Simulation summary

Compound  Space group  measured  Theory  Compression modulus [GPa]
TeO2  P21/c  TeO2 (P41212): bulk modulus 46 GPa  DFT (r2SCAN)  29
NiBO3  R-3  -  r2SCAN+U  174